First-principles data

bare Pt(111) slab, surface Pt atom (bonded to 9 Pt, and to Al of the adsorbate; 0.1 Å above the adsorbate-free surface's top heavy atom; one of 3 alike) beside reacted AlMe3 (split into CH3Al (on Pt) and 2 × CH3 (on Pt)), coverage 0.94 per nm²; r2SCAN on r2SCAN+rVV10 geometries (remark: other products may be lower); net Bader charge of the platinum atom in the ground state -0.46 e; Bader charge of Pt with the core hole (hole charge included) -0.33 e
Pt on Ni's site in amorphous Ni55W45, mean over sites; r2SCAN (remark: a learned potential made the glass); Bader partial charge of platinum -1.05 e; Pt Bader volume 17.2 Å3; m_Pt 0 μB; shortest Pt–X distance (X = any atom) 2.44 angstrom
hexagonal tantalum nitride in No. 187, Pt diffusing by the vacancy mechanism, on N's site, paired with a vacancy of N; r2SCAN; Bader charge on Pt at the saddle point -1.11 e; Pt magnetic moment at the saddle point 0 μB; saddle-point relaxation volume 20.6 Å3; d_min(Pt-N) at the TS 2.09 angstrom; d_min(Pt-Ta) at the TS 2.34 angstrom